Computed values

Crystal; Case; Method; Remark; Result
GaN in the flat-layer P6_3/mmc-type hexagonal structure (planarity imposed), 6.25% of cation sites occupied by B; unstressed, disorder represented by a single Ga45B3N48 quasirandom cell; r2SCAN+rVV10; not checked against measurements; energy difference from the wurtzite phase, E − E_wurtzite 454.1 meV per formula unit
Si vacancy near the interface of HfO2/SiO2 on Si0.75Ge0.25(001) strained to Si; 1.7 Å into the Si0.75Ge0.25 from interface 1, the upper (001) face of Si0.75Ge0.25 against SiO2, at a site bonded to 1 Ge + 3 Si; DFT-HSE06; one site in one model; "total spin magnetization in charge state +1 1 Bohr magnetons; shortest distance between neighbouring atoms across the vacancy, Si-Ge, charge state +1 2.83 Å; peak single-atom spin from Hirshfeld population analysis, on Si, in the +1 charge state 0.49 Bohr magnetons"